Simulation summary

| Compound | System | Method | Remark | Calculated band gap at -2 V/nm [eV] | Calculated band gap at -1 V/nm [eV] | Calculated band gap at -0.4 V/nm [eV] | Calculated band gap at 0 V/nm [eV] | Calculated band gap at 0.4 V/nm [eV] | Calculated band gap at 1 V/nm [eV] |
|---|---|---|---|---|---|---|---|---|---|
| CuInP2S6-type monolayer of CuGaP2Se6 in its polar form | polarization up, applied field D/ε0 normal to the layer, positive upward, frozen atoms | DFT (PBEsol) | not checked against measurements | 0.929 | 0.929 | 0.928 | 0.928 | 0.927 | 0.925 |